Within r2SCAN+rVV10, FeLi$_{2}$I$_{4}$ (space group P-42m, no. 111) is found to have a density ρ of 4.01 g/cm3, a formation energy with respect to competing phases of 45 meV per atom and a cohesive energy of 2.88 eV atom⁻¹.

Sb8Se3 (space group R-3m) was studied in r2SCAN+rVV10, where its density ρ equals 6.25 g/cm3, its formation energy with respect to competing phases equals 19 meV per atom, its cohesive energy equals 2.88 eV atom⁻¹ and its total density of states (TDOS) at E$_{F}$ equals 0.06 per eV per atom.